DFT results

Formula & Symmetry & System & Method & Remark & Result \\
\hline
PtCu3Sn4 & P2/m, monoclinic & biaxial ε∥ = +1%, (010) plane & PET-OMat-S (machine-learned potential) & - & E_strain 1.290 meV per atom; direction-averaged in-plane stress σip (positive for tension) 1.026 GPa \\
aluminum nitride & F-43m, cubic & +0.8% [111] uniaxial strain & MEAM (force field) & - & E_strain 0.539 meV per atom; uniaxial stress σ (positive in tension) 2.091 GPa \\
GaAlP2 & P3m1 & -1.6% uniaxial strain along [0001] & PET-MAD-S 1.6 (machine-learned potential) & - & E_strain 2.876 meV per atom; uniaxial stress σ (positive in tension) -2.800 GPa \\
InAl2P3 & P3m1, trigonal & -1% [1-100] uniaxial strain & AM05 & - & E_strain 0.751 meV per atom; uniaxial stress σ (positive in tension) -1.086 GPa \\
CsAgO & I4/mmm, tetragonal & biaxial ε∥ = -2%, (001) plane & PET-MAD-S 1.6 (machine-learned potential) & - & E_strain 3.233 meV per atom; direction-averaged in-plane stress σip (positive for tension) -1.017 GPa \\
fersmite (calcium metaniobate) & - & biaxial ε∥ = -0.75%, (001) plane & LDA & - & E_strain 0.984 meV per atom; direction-averaged in-plane stress σip (positive for tension) -1.434 GPa \\
monoclinic tungsten diphosphide & - & biaxially strained by +2% in the (100) plane, cell otherwise fixed & PET-OMat-S (machine-learned potential) & - & E_strain 14.59 meV per atom; direction-averaged in-plane stress σip (positive for tension) 7.439 GPa \\
Fe3PdN & Pm-3m, cubic & biaxial ε∥ = -1.2%, (001) plane & GGA-PBE & doubtful & E_strain 3.807 meV per atom \\
Mo2S3Se & P3m1 & +0.5% uniaxial strain along [11-20] & LDA & - & E_strain 0.298 meV per atom; uniaxial stress σ (positive in tension) 1.077 GPa \\
Ru2Co2NiSi10 & Cm & +3% biaxial strain in the (001) plane & MACE-MPA-0 (machine-learned potential) & - & E_strain 14.52 meV per atom; direction-averaged in-plane stress σip (positive for tension) 5.371 GPa \\
Ge5SiN8 & Pm & +1.2% shear strain between [010] and [001] & GGA-PBE & - & E_strain 0.397 meV per atom; τ_shear 0.857 GPa \\
Cd3SeTe2 & I-4m2, tetragonal & -3.6% [100] uniaxial strain & GGA-PBE & - & E_strain 5.702 meV per atom; uniaxial stress σ (positive in tension) -1.480 GPa \\